Task: estimate the a search for hops corrected in HSE06 (with a learned potential, which alone relaxed some or all structures) result for Mg3CoO4 [Pm-3m] (ion: O, by: vacancy, directions: 1) (remark: here with no correction for the supercell's size).
Answer: migration barrier for O by vacancies along the easiest path, by HSE06 2.13 eV

Task: estimate the HSE06 (on a learned potential's structures, which DFT didn't relax again where its forces were small, with any size correction from that potential's own relaxations, and in HSE06's lattice) result for LiAsO3 [#161] (ion: O, by: vacancy, directions: 1).
Answer: migration barrier for O by vacancies along the easiest path, by HSE06 0.50 eV